| compound | symmetry | case | functional | remark | isotropic ⁶⁹Ga hyperfine coupling a [MHz] | axial ⁶⁹Ga hyperfine coupling b (A∥ = a + 2b) [MHz] |
|---|---|---|---|---|---|---|
| wurtzite GaN | P63mc | Be on Ga's site next to a vacancy of Ga, charge -2, spin 1, about C1 symmetry, nucleus: Ga with 4 N at 1.92 to 1.95 Å, 3.94 Å from the atom with the most spin | DD-PBE0 on HSE06 geometries | the isotropic part lacks core polarization | -46.7 | 1.61 |